Computed values

formula	space group	case	method	D(E) averaged from about 0.4 eV below to about 0.4 eV above E_F [states/eV per atom]	spin polarisation of the electronic states near the Fermi level [%]	total magnetization of the cell [μ_B]	largest single-site spin moment (m_max) [μ_B]
Cu3AsS4	P-43m	Cu-site Fe (FeCu), site fraction 1/12	HSE06	0.103	-5.90	3.86	3.491